According to HSE06 on r2SCAN geometries, an O atom (bonded to 2 In and 2 Zn; 3.05 Å from the defect) at interstitial H (charge -1; as H on metal; nearest metals In at 1.9 Å, In at 1.9 Å, In at 2.5 Å, In at 3.1 Å and In at 3.4 Å) in amorphous ternary oxide containing indium and zinc in a mole ratio of 2 to 1 (remark: such values missed their lab check; a learned potential made the glass; the structure isn't a minimum in HSE06; usually not the lowest form at this charge; includes a lasting rearrangement of the glass; the sign means little, as η is near 1) has a ¹⁷O quadrupolar coupling constant C_Q of -1.48 MHz.

At the r2SCAN with semicore states level, an O atom (bonded to 3 In and 1 Ga at 1.92 to 2.36 Å) in amorphous 2:1:1 indium-gallium-zinc oxide (defect-free, quenched sample 8) (remark: such values missed their lab check; a learned potential made the glass; the sign means little, as η is near 1) shows a ¹⁷O quadrupolar coupling constant C_Q of 3.46 MHz.

At the HSE06 on r2SCAN geometries level, an O atom (bonded to 1 In, 1 Ga and 2 Zn; 3.61 Å from the defect) at interstitial H (charge -1; as H on metal; nearest metals In at 1.8 Å, Zn at 2.4 Å, Zn at 2.5 Å, In at 2.8 Å and Zn at 3.0 Å) in amorphous In-Ga-Zn oxide (In:Ga:Zn = 2:1:3) (remark: such values missed their lab check; a learned potential made the glass; usually not the lowest form at this charge) shows a ¹⁷O quadrupolar coupling constant C_Q of -2.98 MHz.

At the DFT-r2SCAN level, an O atom (bonded to 2 In and 2 Zn; 3.30 Å from the defect) at an O vacancy with one H 4.1 Å away (charge -1; as H on metal; the missing O was bonded to 2 In and 2 Zn; the metals nearest to the vacant site are Zn at 1.6 Å, In at 1.8 Å, In at 2.5 Å, In at 3.1 Å and Zn at 3.3 Å) in amorphous In-Zn oxide (In:Zn = 1:1) (remark: such values missed their lab check; a learned potential made the glass; metals trap two of the electrons, and in HSE06 such forms are almost never as stable as charge +1) shows a ¹⁷O quadrupolar coupling constant C_Q of -2.13 MHz and a ηQ of 0.45.

According to HSE06 on r2SCAN geometries, an O atom (bonded to 1 In and 3 Zn; 2.91 Å from the defect) at an O vacancy holding two H (charge 0; as two H on metals; the missing O was bonded to 2 In and 2 Zn; nearest metals Zn at 1.9 Å, In at 2.2 Å, In at 2.5 Å, Zn at 2.7 Å and Zn at 3.6 Å) in amorphous ternary oxide containing indium and zinc in a mole ratio of 1 to 5 (remark: such values missed their lab check; a learned potential made the glass) has a ¹⁷O quadrupolar coupling constant C_Q of -2.16 MHz.

At the HSE06 on r2SCAN geometries level, an O atom (bonded to 3 Ga; 2.96 Å from the defect) at an O vacancy (charge 0; the missing O was bonded to 2 Ga and 1 Zn; nearest metals Ga at 1.7 Å, Zn at 1.7 Å, Ga at 2.4 Å, Ga at 3.2 Å and Ga at 3.5 Å) in amorphous ternary oxide containing gallium and zinc in a mole ratio of 2 to 1 (remark: such values missed their lab check; a learned potential made the glass) shows a ¹⁷O quadrupolar coupling constant C_Q of 5.62 MHz.

At the LAK on r2SCAN geometries level, an O atom (bonded to 1 In and 3 Ga; 2.74 Å from the defect) at an O vacancy holding one H (charge -1; as H on metal; the missing O was bonded to 3 In and 1 Ga; nearest metals In at 1.9 Å, In at 2.0 Å, Ga at 2.1 Å, In at 2.7 Å and Ga at 3.7 Å) in amorphous ternary oxide containing indium and gallium in a mole ratio of 3 to 1 (remark: such values missed their lab check; a learned potential made the glass; it may ionize in a larger cell; metals trap two of the electrons, and in HSE06 such forms are almost never as stable as charge +1) shows a ¹⁷O quadrupolar coupling constant C_Q of 2.12 MHz.

At the DFT-r2SCAN level, an O atom (bonded to 1 Ga and 2 Zn; 3.01 Å from the defect) at interstitial H (charge -1; as a hydroxyl; nearest metals Zn at 2.6 Å, In at 2.7 Å, Ga at 2.8 Å, In at 2.9 Å and In at 2.9 Å) in amorphous 5:1:6 indium-gallium-zinc oxide (remark: such values missed their lab check; a learned potential made the glass; it may ionize in a larger cell; metals trap two of the electrons, and in HSE06 such forms are almost never as stable as charge +1) shows a ¹⁷O quadrupolar coupling constant C_Q of 3.11 MHz and a ηQ of 0.58.

At the DFT-r2SCAN level, an O atom (bonded to 2 In, 1 Ga and 1 Zn; 3.06 Å from the defect) at an O vacancy holding one H (charge -1; as H on metal; the missing O was bonded to 2 In and 2 Zn; nearest metals Zn at 1.7 Å, In at 2.2 Å, Zn at 2.3 Å, In at 2.6 Å and Zn at 3.7 Å) in amorphous 3:1:1 indium-gallium-zinc oxide (remark: such values missed their lab check; a learned potential made the glass; it may ionize in a larger cell; metals trap two of the electrons, and in HSE06 such forms are almost never as stable as charge +1) shows a ¹⁷O quadrupolar coupling constant C_Q of -1.06 MHz and a ηQ of 0.08.

According to HSE06 on r2SCAN geometries, an O atom (bonded to 3 In and 1 Zn; to 4 In and 1 Zn without the defect; 3.03 Å from the defect) at an O vacancy with one H 3.5 Å away (charge -1; as H on metal; the missing O was bonded to 1 In and 3 Zn; the metals nearest to the vacant site are In at 1.6 Å, In at 1.8 Å, Zn at 2.0 Å, Zn at 3.6 Å and In at 3.9 Å) in InGaZnO₄ (amorphous, quench rate = 270 K/ps) (remark: such values missed their lab check; a learned potential made the glass; metals trap two of the electrons, and in HSE06 such forms are almost never as stable as charge +1; includes a lasting rearrangement of the glass) has a ¹⁷O quadrupolar coupling constant C_Q of 4.18 MHz.

At the LAK on r2SCAN geometries level, an O atom (bonded to 1 In and 2 Ga; 2.49 Å from the defect) at interstitial H (charge -1; as H on metal; nearest metals In at 1.8 Å, Ga at 1.9 Å, Ga at 2.6 Å, In at 2.7 Å and Ga at 3.2 Å) in amorphous ternary oxide containing indium and gallium in a mole ratio of 1 to 2 (remark: such values missed their lab check; a learned potential made the glass; usually not the lowest form at this charge) shows a ¹⁷O quadrupolar coupling constant C_Q of 4.03 MHz.

At the DFT-r2SCAN level, an O atom (bonded to 3 In and 1 Ga; 3.20 Å from the defect) at an O vacancy holding one H (charge -1; as H on metal; the missing O was bonded to 2 In and 1 Ga; nearest metals Ga at 1.9 Å, In at 2.3 Å, In at 2.5 Å, In at 3.6 Å and Ga at 3.7 Å) in amorphous ternary oxide containing indium and gallium in a mole ratio of 1 to 1 (remark: such values missed their lab check; a learned potential made the glass; it may ionize in a larger cell; metals trap two of the electrons, and in HSE06 such forms are almost never as stable as charge +1) shows a ¹⁷O quadrupolar coupling constant C_Q of 1.34 MHz and a ηQ of 0.73.